Simulation summary

Compound, Symmetry, Method, Result
C24H24N2O8, P-1, r2SCAN+rVV10, C11 28.2 GPa; C12 6.1 GPa; C13 11.9 GPa; C22 16.3 GPa; C23 4.4 GPa; C33 25.4 GPa
Cl2O3RbSeY, P-1, DFT-r2SCAN, C45 -0.7 GPa; C46 3.3 GPa; C56 -0.7 GPa